Calculated properties

r²SCAN gives a pair of substitutional Al and P atoms on the Cu sublattice of copper (Fm-3m, #225) (separated by 2.71 Å, their lattice sites by 2.53 Å, 4 host atoms adjacent to both, 108-site supercell) a relaxation volume difference ΔΩ_rel (pair minus sum of isolated defects) of 0.4 Å3, a maximum displacement d_max of the host atoms of 0.04 Å, a Bader charge on Al of 1.76 e, a minimum Al-Cu distance of 2.51 Å, an off-centre shift of aluminum relative to its lattice site of 0.06 Å and a Bader charge on P of -0.68 e.